Crystal  Space group  Theory  Formation energy per atom [eV per atom]
RbAc2CuTeSe3  Cc, no. 9  r²SCAN  -1.69
YCdTl2  Fm-3m, no. 225  r²SCAN  -0.18
LiRaF3  P63/mmc, no. 194  r²SCAN  -3.73
KSb3Te2  P-3m1, no. 164  r²SCAN  -0.33
Nb4WTe4  I4/m  r²SCAN  -0.40
K2TlSb2  Pnma, no. 62  r²SCAN  -0.43
GeOsS  Pmn21, no. 31  GGA-PBEsol  -0.33
SrTlAs  Pnma  r2SCAN+rVV10  -0.81
HgCdS2  Ibam, no. 72  r2SCAN+rVV10  -0.47
Li2NiP  P63/mmc, no. 194  GGA-PBE  -0.62
La5Pb3C  P63/mcm, no. 193  GGA-PBEsol  -0.52
Tl2PbSb  P4/nmm  r²SCAN  0.01
vanadium dihydride  I4/mmm, no. 139  r²SCAN  -0.28
NaSbTeO6  Pnn2  r²SCAN  -1.39
BaPdGe3  I4mm  r²SCAN  -0.58
LuScOsPt  F-43m  GGA-PBEsol  -0.75
Th2PoTe  P4/mmm, no. 123  r2SCAN+rVV10  -1.10
LiPbLaCl6  P3, no. 143  r2SCAN+rVV10  -2.21
ThPtSn  Pnma, no. 62  r²SCAN  -1.04
SnB2O3F2  P31m, no. 157  GGA-PBE  -2.34
copper(I) tetrachloroaluminate  P-42c, no. 112  r²SCAN  -1.40
NaCaLaN2  P3m1, no. 156  r2SCAN+rVV10  -0.90
Ti2NbH  I-4m2, no. 119  r²SCAN  -0.11
Cs2NaScH6  Fm-3m, no. 225  r²SCAN  -0.38